Calculated properties

| Compound | Space group | System | Functional | Result |
|---|---|---|---|---|
| ThTeS | P4/nmm | - | r²SCAN | minimum site-exchange energy of two unlike atoms 7.90 eV |
| Gd8Bi2O15 | P-3m1 | - | r²SCAN | highest magnetic moment on any atom 6.84 Bohr magnetons; volume magnetization μ_0M 0.00 T; energy of the lowest non-ferromagnetic order relative to the ferromagnetic state -5 meV per magnetic atom |
| Cu3 In3 Ni2 Pd4 | #2 | - | r²SCAN | magnetization M 0.0 μB per atom |
| Al1 B5 Cr4 | #63 | element: Al | r²SCAN | surface energy γ of the lowest-energy face in its most stable termination 1.78 J/m²; proportion of aluminum on the lowest-energy crystal face as viewed from above 88 % |